compound	symmetry	theory	result
AuW$_2$Ta	P4/nmm	r2SCAN meta-GGA	net magnetic moment 0.00 μB per atom
Al$_2$In$_6$ZnGeN$_{10}$	P1	r2SCAN meta-GGA	shear modulus 74 GPa; Young's modulus 192 GPa